First-principles data

Task: estimate the r²SCAN result for MgBa₂B₆O₁₂ (space group R3̄).
Answer: rms displacement along one axis at 298 K (Ba) 0.091 Å, rms displacement along one axis at 298 K (Mg) 0.086 Å, rms displacement along one axis at 298 K (B) 0.088 Å and rms displacement along one axis at 298 K (O) 0.103 Å

Q: What does r²SCAN give for BaCu2V2O8 (space group I-42d)?
A: The rms displacement along one axis at 298 K (Ba) is 0.098 Å, the rms displacement along one axis at 298 K (Cu) is 0.085 Å, the rms displacement along one axis at 298 K (V) is 0.075 Å and the rms displacement along one axis at 298 K (O) is 0.099 Å.

Task: estimate the r2SCAN+rVV10 result for LaI3 (space group Cmcm).
Answer: rms displacement along one axis at 298 K (La) 0.119 Å and rms displacement along one axis at 298 K (I) 0.129 Å

Task: estimate the r²SCAN result for Pt₄Ti₂HfSb₄ (space group I4̄2m).
Answer: rms displacement along one axis at 298 K (Hf) 0.064 Å, rms displacement along one axis at 298 K (Ti) 0.070 Å, rms displacement along one axis at 298 K (Pt) 0.071 Å and rms displacement along one axis at 298 K (Sb) 0.072 Å

Q: What does r2SCAN+rVV10 give for Ga₂MgS₄ (space group R3̄m)?
A: The rms displacement along one axis at 298 K (Mg) is 0.117 Å, the rms displacement along one axis at 298 K (Ga) is 0.102 Å and the rms displacement along one axis at 298 K (S) is 0.105 Å.

Q: What does r²SCAN give for 9R-BaSiO₃?
A: The rms displacement along one axis at 298 K (Ba) is 0.068 Å, the rms displacement along one axis at 298 K (Si) is 0.060 Å and the rms displacement along one axis at 298 K (O) is 0.071 Å.

Task: estimate the r²SCAN result for o-MgB₁₂C₂.
Answer: rms displacement along one axis at 298 K (Mg) 0.087 Å, rms displacement along one axis at 298 K (B) 0.054 Å and rms displacement along one axis at 298 K (C) 0.052 Å

Q: What does r2SCAN+rVV10 give for CdSe (space group R3m)?
A: The rms displacement along one axis at 298 K (Cd) is 0.151 Å and the rms displacement along one axis at 298 K (Se) is 0.132 Å.

Task: estimate the r²SCAN result for SnSr₂Se₃F₂ (space group Pnma).
Answer: rms displacement along one axis at 298 K (Sr) 0.102 Å, rms displacement along one axis at 298 K (Sn) 0.101 Å, rms displacement along one axis at 298 K (Se) 0.116 Å and rms displacement along one axis at 298 K (F) 0.111 Å

Q: What does r2SCAN+rVV10 give for GaBa₂SbS₅ (space group Pnma)?
A: The rms displacement along one axis at 298 K (Ba) is 0.110 Å, the rms displacement along one axis at 298 K (Ga) is 0.101 Å, the rms displacement along one axis at 298 K (Sb) is 0.110 Å and the rms displacement along one axis at 298 K (S) is 0.112 Å.

Q: What does r²SCAN give for double perovskite InBa₂SbO₆?
A: The rms displacement along one axis at 298 K (Ba) is 0.076 Å, the rms displacement along one axis at 298 K (In) is 0.056 Å, the rms displacement along one axis at 298 K (Sb) is 0.050 Å and the rms displacement along one axis at 298 K (O) is 0.096 Å.

Q: What does r²SCAN give for Fe₅Si (space group P3̄m1)?
A: The rms displacement along one axis at 298 K (Fe) is 0.068 Å and the rms displacement along one axis at 298 K (Si) is 0.083 Å.